crystal & space group & case & theory & result \\
\hline
tetragonal Ag5Li3 & P4/mmm & 3 GPa & WC & mean density of states in a window of roughly ±0.2 eV centred on EF 0.331 states/eV per atom \\
cubic AgTlVF6 & F-43m & - & SCAN & mean density of states in a window of roughly ±0.2 eV centred on EF 0.918 states/eV per atom; spin polarization near the Fermi level 100 %; highest spin magnetic moment among all atomic sites 1.013 Bohr magnetons \\
ErPdBi & F-43m & - & PBEsol & mean density of states in a window of roughly ±0.2 eV centred on EF 2.854 states/eV per atom; Fermi-surface average of vF 0.702 10⁵ m/s; spin polarization near the Fermi level -90.68 %; highest spin magnetic moment among all atomic sites 2.572 Bohr magnetons \\
orthorhombic Ca2Ir2Al & Immm & - & OFR2 & mean density of states in a window of roughly ±0.2 eV centred on EF 0.426 states/eV per atom \\